Simulation summary

Calculations on TlMo6Se8 [R-3] (r2SCAN structure) with r²SCAN yield a product of bulk resistivity and electron mean free path for current along a, with constant mean free path of 51.8 ×10⁻¹⁶ Ω m², a product of bulk resistivity and electron mean free path for current along c, with constant mean free path of 43.0 ×10⁻¹⁶ Ω m² and a ρλ product (constant mean free path, from the direction-averaged conductivity) of 48.5 ×10⁻¹⁶ Ω m².